Computed values

Compound & Symmetry & Case & Functional & Result \\
\hline
lithium nitrate & R$\bar{3}$c & - & vdW-DF2 & volume 10.2 Å³/atom \\
CuZn2GaTe4 & I-42m & -0.8% biaxial strain in the (100) plane & MACE-MPA-0 (machine-learned potential) & energy relative to the unstrained cell 0.661 meV/atom; mean in-plane stress, positive in tension -0.459 GPa \\
Cs$_3$SbTe$_3$ & R3m & - & DFT (PBEsol) & elastic constant C13 7.71 GPa; elastic constant C33 31.51 GPa; elastic constant C44 5.95 GPa; Poisson's ratio (Hill average) 0.262; longitudinal speed of sound in a polycrystal 2.048 km/s; transverse speed of sound in a polycrystal 1.163 km/s \\
Zr3S2Se4 & R3 & at 1 GPa & DFT-LDA & volume 22.3 Å³/atom \\
Cd2SnS3 & P-3m1 & - & DFT-LDA & energy of formation -0.59 eV/atom \\
Hf$_3$S$_3$SeTe$_2$ & P31m & +3.38% shear strain between [11-20] and [0001] & rVV10 & lowest optical phonon at the zone centre (negative if imaginary) 57.05 cm⁻¹ \\
VNbW$_2$Te$_8$ & Imm2 & - & r2SCAN+rVV10 & net moment 0.16 μB/atom \\
AgTeO$_3$ & P2$_1$/m & - & HSE06 hybrid DFT & computed band gap 2.79 eV \\